With r2SCAN+rVV10, we obtain for adsorbed Bi cluster of size n = 2 on Ru(0001) (lowest form found, unreacted with the surface) (remark: this method missed its lab check) an average adatom–adatom binding energy per atom of the cluster, isolated-adatom reference (positive = attractive) of 0.04 eV, an adatom detachment energy (one atom, final state an isolated adatom) of 0.09 eV and an energy released per atom on forming the adsorbed cluster from free gas-phase atoms (positive if exothermic) of 4.34 eV. Calculations on a free-standing (111) film of 5 cation layers cut from polar orthorhombic (Pca21) HfO2 (polar axis c, 1×2 cell, with 1 × (F⁻ added on the positive face and O replaced by F on the negative face) per 90 Å² cell) with PBEsol on r2SCAN+rVV10 geometries (remark: not checked against measurements) yield a bulk energy difference ΔE, parent phase minus monoclinic (P21/c) phase of 60.0 meV per cation and a vacuum level on the side the polarization points toward minus that on the opposite side of -0.64 eV. Calculations on a defect pair of a substitutional Sn impurity at the In site and a Ga vacancy in monoclinic IGZO (P2/m) (Ga and Zn ordered in rows, charge -1, spin 1/2, on the In site with 6 O at a mean 2.19 Å, about C1 symmetry, nucleus: Zn with 4 O at 1.94 to 2.00 Å, 1.97 Å from the atom with the most spin) with DD-PBE0 on HSE06 geometries yield a spin density integrated over the atom's Voronoi cell of 0.007 electrons. With rev-vdW-DF2//r2SCAN+rVV10, we obtain for the reaction [C2H3O2]* + Hf(NEtMe)4 → NEtMe* + [C2H3O2]Hf(NEtMe)3 (Hf(NEtMe)4 = tetrakis(ethylmethylamido)hafnium) at a full inhibitor layer of acetic acid (bound by AcOH + OH* → C2H3O2* + H2O; 3.4 per nm²), less one molecule per cell, on amorphous SiO₂ with 4.1 OH/nm² (1.45 nm² cell) (remark: not checked against measurements; one patch of a glass that a learned potential made; the slab has a lower form) a reaction energy to the adsorbed products, relative to the separated reactants of -1.38 eV and an overall energy change of reaction from isolated reactants to isolated products of -0.72 eV. With rev-vdW-DF2, we obtain for the band of the Ge-Si stretch of SiH bonded to two Cl and Ge (mixed with the skeletal bend at SiH bonded to two Cl and Ge; one mode per cell) at the reacting site after the step SiH2Cl2(g) → SiHCl2* + H* (at two bonded surface atoms (bare Ge and bare Ge)) on otherwise H-passivated (110) surface of Si (1.3 nm² cell) (remark: not checked against measurements; the product may have lower forms) an IR band intensity per simulation cell (electric field along the surface normal) of 0.1 km/mol. With DD-RSH-CAM, we obtain for a substitutional Cr impurity at the Zr site in m-zirconia (remark: this method missed its lab check on levels) a 0–0 transition energy for electron capture starting from charge state 0 of 4.83 eV, a Franck–Condon relaxation energy on electron trapping by the 0 charge state of 1.46 eV, an average phonon energy ⟨ħω⟩ for electron trapping at a defect of charge 0 of 82 meV, a lower bound on the electron–phonon coupling strength (Huang–Rhys S) for electron capture at defect charge 0 of 17.8, a classical CC-diagram barrier to nonradiative electron trapping by a defect of charge 0 of 1.95 eV and a free-to-bound emission peak (radiative electron capture, initial q = 0) of 3.38 eV. With r2SCAN+rVV10, we obtain for the reaction SiH4(g) → SiH3* + H* (dissociative adsorption) at the two atoms of one dimer (bare Ge and bare Ge) on otherwise Cl-covered Ge(001)-2×1 (2.56 nm² cell) a d(Si–Ge) at the TS (bond formed) of 2.80 angstrom, a d(H–Ge) at the TS (bond formed) of 1.63 angstrom, a d(Si–H) at the TS (bond cleaved) of 1.87 angstrom and a lower bound on the imaginary frequency of the transition state of 330 cm^-1. With rev-vdW-DF2, we obtain for adsorbed SiCl on the (321) surface of molybdenum (1.11 nm² cell) (remark: at best metastable in rev-vdW-DF2) a surface work function at 0.9 adsorbates/nm² of 4.78 eV, an average Bader charge per adsorbate at a coverage of 0.9 nm⁻² of -0.47 e, a surface work function at 2.7 adsorbates/nm² of 5.22 eV, an average Bader charge per adsorbate at a coverage of 2.7 nm⁻² of -0.45 e, a surface work function at 3.6 adsorbates/nm² of 5.18 eV and an average Bader charge per adsorbate at a coverage of 3.6 nm⁻² of -0.49 e. Calculations on the reaction cyclo[CH(SiH3)CHCHCHCH]* → cyclo[CH(SiH2)CHCHCHCH]* + H* on Si/Ti-terminated C54-TiSi2(131) (axes a < b < c) with optB88-vdW//rev-vdW-DF2 (remark: not checked against measurements; an adsorbate has partly split) yield a reaction energy E_rxn, non-interacting separate adsorbates of -0.01 eV.